Computed values

- La-Ir compound LaIr₃ (R3̄m), relaxed using the r2SCAN functional: HSE06 mean Fermi velocity 3.57 ×10⁵ m/s